Computed values

| compound | space group | system | method | remark | result |
|---|---|---|---|---|---|
| HfRuNiSi2 | I-4m2 | - | PBEsol+DMFT | - | largest long-lived d-shell local moment in the paramagnetic state 0.069 μ_B; largest instantaneous d-shell moment m_inst 1.401 μ_B; m*/m_band 1.096 |
| MAX-phase Nb2GaC | - | - | PBEsol+DMFT | - | largest long-lived d-shell local moment in the paramagnetic state 0.068 μ_B; largest instantaneous d-shell moment m_inst 1.694 μ_B; m*/m_band 1.082 |
| Na2Ni3 | C2/m | - | PBEsol+DMFT | - | largest long-lived d-shell local moment in the paramagnetic state 0.498 μ_B; largest instantaneous d-shell moment m_inst 1.007 μ_B; m*/m_band 3.112 |
| Cr3Al | Fm-3m | - | PBEsol+DMFT | - | largest long-lived d-shell local moment in the paramagnetic state 1.529 μ_B; largest instantaneous d-shell moment m_inst 2.587 μ_B; m*/m_band 2.904 |
| V5Ga | Cmmm | - | PBEsol+DMFT | - | largest long-lived d-shell local moment in the paramagnetic state 0.356 μ_B; largest instantaneous d-shell moment m_inst 1.937 μ_B; m*/m_band 1.323 |
| ScRhPt2 | P4/mmm | - | PBEsol+DMFT | - | largest long-lived d-shell local moment in the paramagnetic state 0.119 μ_B; largest instantaneous d-shell moment m_inst 1.217 μ_B; m*/m_band 1.077 |
| ZrTiCuIn | P4mm | - | PBEsol+DMFT | - | largest long-lived d-shell local moment in the paramagnetic state 0.372 μ_B; largest instantaneous d-shell moment m_inst 1.712 μ_B; m*/m_band 1.216 |
| Sr2NiCuSb2 | P-6m2 | -2.4% biaxial strain in the (0001) plane | PBEsol+DMFT | - | largest long-lived d-shell local moment in the paramagnetic state 0.197 μ_B; largest instantaneous d-shell moment m_inst 0.920 μ_B; m*/m_band 1.443 |
| WMo2 | Fmmm | on the lattice of NbMo2 | PBEsol+DMFT | - | largest long-lived d-shell local moment in the paramagnetic state 0.098 μ_B; largest instantaneous d-shell moment m_inst 1.747 μ_B; m*/m_band 1.076 |
| FeCo2Ga | Fm-3m | -1.5% uniaxial strain along [111] | PBEsol+DMFT | - | largest long-lived d-shell local moment in the paramagnetic state 2.593 μ_B; largest instantaneous d-shell moment m_inst 2.795 μ_B |
| Cu2CrScO4 | C2/m | - | PBEsol+DMFT | - | largest long-lived d-shell local moment in the paramagnetic state 2.947 μ_B; largest instantaneous d-shell moment m_inst 3.081 μ_B |
| Zr4NiSi | I422 | - | PBEsol+DMFT | - | largest long-lived d-shell local moment in the paramagnetic state 0.052 μ_B; largest instantaneous d-shell moment m_inst 1.048 μ_B; m*/m_band 1.039 |
| ZrNbN2 | Pmmn | - | PBEsol+DMFT | - | largest long-lived d-shell local moment in the paramagnetic state 0.083 μ_B; largest instantaneous d-shell moment m_inst 1.605 μ_B; m*/m_band 1.077 |
| LiLu2RuO6 | P2_1/c | - | PBEsol+DMFT | - | largest long-lived d-shell local moment in the paramagnetic state 2.317 μ_B; largest instantaneous d-shell moment m_inst 2.638 μ_B |
| CoPt7 | I4/mmm | - | PBEsol+DMFT | - | largest long-lived d-shell local moment in the paramagnetic state 1.845 μ_B; largest instantaneous d-shell moment m_inst 2.031 μ_B |
| Ni3N | P-6m2 | - | PBEsol+DMFT | - | largest long-lived d-shell local moment in the paramagnetic state 0.498 μ_B; largest instantaneous d-shell moment m_inst 1.125 μ_B; m*/m_band 2.679 |
| LaRu2GeP | I4mm | +1% biaxial strain in the (001) plane | PBEsol+DMFT | - | largest long-lived d-shell local moment in the paramagnetic state 0.000 μ_B; largest instantaneous d-shell moment m_inst 1.457 μ_B; m*/m_band 1.072 |
| AlB2-type MnB2 | P6/mmm | +3.38% shear strain between [0001] and [11-20] | PBEsol+DMFT | - | largest long-lived d-shell local moment in the paramagnetic state 1.799 μ_B; largest instantaneous d-shell moment m_inst 2.490 μ_B |
| CuNb2O6 | P-1 | - | PBEsol+DMFT | not the ground state | largest long-lived d-shell local moment in the paramagnetic state 0.843 μ_B; largest instantaneous d-shell moment m_inst 0.941 μ_B |
| MoGaO4 | Cmmm | - | PBEsol+DMFT | - | largest long-lived d-shell local moment in the paramagnetic state 0.219 μ_B; largest instantaneous d-shell moment m_inst 1.592 μ_B; m*/m_band 1.207 |
| TaFeIrZn | F-43m | - | PBEsol+DMFT | - | largest long-lived d-shell local moment in the paramagnetic state 0.185 μ_B; largest instantaneous d-shell moment m_inst 1.706 μ_B; m*/m_band 1.428 |
| Ti2W2CN | I-4m2 | - | PBEsol+DMFT | - | largest long-lived d-shell local moment in the paramagnetic state 0.143 μ_B; largest instantaneous d-shell moment m_inst 1.560 μ_B; m*/m_band 1.106 |
| PdNi2Ga | P4/mmm | -0.8% biaxial strain in the (110) plane | PBEsol+DMFT | - | largest long-lived d-shell local moment in the paramagnetic state 0.255 μ_B; largest instantaneous d-shell moment m_inst 1.017 μ_B; m*/m_band 1.947 |
| Ir3Rh | Pm-3m | - | PBEsol+DMFT | - | largest long-lived d-shell local moment in the paramagnetic state 0.069 μ_B; largest instantaneous d-shell moment m_inst 1.285 μ_B; m*/m_band 1.034 |